DFT results

We ran r²SCAN+rVV10 on a free-standing (101) film of 6 cation layers cut from tetragonal (P42/nmc) Hf0.5Zr0.5O2 (indexed on a 3.6 × 3.6 × 5.2 Å cell, Hf and Zr in alternate planes, bare, doped with 1 Si for Hf per 45 Å² cell, dopants in the second cation layer) (remark: this method missed its lab check) and found that its energy of segregation from the middle of the slab (negative if exothermic) is -0.040 eV per Si.
We ran r²SCAN on r²SCAN+rVV10 geometries on a free-standing (-111) film of 6 cation layers cut from monoclinic (P21/c) HfO2 (bare, doped with 1 Si for Hf per 44 Å² cell, dopants in the outermost cation layer) (remark: the same calculation in r2SCAN+rVV10 missed its lab check) and found that its energy of segregation from the middle of the slab (negative if exothermic) is -1.147 eV per Si.
When a free-standing (100) slab of polar orthorhombic (Pca21) ZrO<sub>2</sub> with 6 cation layers (polar axis c, 1×2 cell, bare, doped with 1 Si for Zr per 51 Å² cell, dopants in the outermost cation layer) is calculated with PBEsol on r²SCAN+rVV10 geometries (remark: the same calculation in r2SCAN+rVV10 missed its lab check; includes the doped film's leaving its phase with the dopants in the middle), the energy of segregation from the middle of the slab (negative if exothermic) is -0.462 eV per Si.